Simulation summary

## Na (110)/Mg-terminated cubic perovskite-type KMgF3 (001)
r²SCAN+rVV10 results
remark: this method failed a lab check: a work of adhesion's change between two substrates
ideal work of separation (W_sep): 0.280 J m-2
work of adhesion Wad (at most 2γ_metal): 0.278 J m-2
equilibrium contact angle: 86.7 deg